Crystal, Symmetry, System, Method, Remark, Result
Sn8S4SeTe3, C2/m, "ε_[001] = -1%, uniaxial", GAM, -, volume 31.3 Å³ per atom
Sn2SiSe3S, Cc, -, LDA, doubtful: it includes the strain energy of another functional's geometry, formation energy -0.39 eV per atom
V6SnPb, Pm-3, -, r²SCAN, -, volume 15.3 Å³ per atom
CsScSe2, C2/c, -, GGA-PBEsol, doubtful: two programs disagree under PBEsol, mean electron effective mass 1.45 electron masses
cobalt diselenide (CoSe2), C2/m, at a pressure of 3 GPa, mTASK, -, density of states within about 0.2 eV of the Fermi level 0.259 states/eV per atom
CaSbTe2F, P4/nmm, at the lattice parameters of CaSbSe2F, HSEsol, -, calculated band gap 0.00 eV
CrNiCo4Al2, R-3m, -, SevenNet-0 (machine-learned potential), -, lowest optical phonon at the zone centre (negative if imaginary) 112.0 cm⁻¹
Y3SiN, Cmcm, -, GGA-PBEsol, -, volume 20.1 Å³ per atom
W2Se3Te, P-6m2, -, SCAN+rVV10, -, hole mass (harmonic mean over directions) 0.625 m_e
Nb3MoAl4, Pmm2, -, GGA-PBEsol, -, density of states within about 0.4 eV of the Fermi level 0.717 states/eV per atom; energy relative to the I4mm order -1.540 meV/atom
Mo4Ir3Ni3, P3m1, -, MACE-MPA-0 (machine-learned potential), -, volume 14.1 Å³ per atom
Rb3TaTe4, I-43m, "(001) biaxial strain, ε = +2.4%", HSE, -, volume 46.2 Å³ per atom